DFT-HSE06 predicts that interstitial H near the interface of amorphous Al2O3 on ZnO(11-20) (5.5 Å deep on the ZnO side of interface 1, q = +1 bonds to 1 O, q = -1 bonds to 3 Zn) (remark: one site in one model; one charge is only metastable; this method missed its lab check; includes rebonding) has a vertical level above valence band of ZnO (charge 0 to +1) of -0.08 eV, a relaxation energy after the vertical transition (charge 0 to +1) of 4.34 eV and a mass-weighted displacement ΔQ between the charge states (+1/0) of 5.9 amu^½ Å.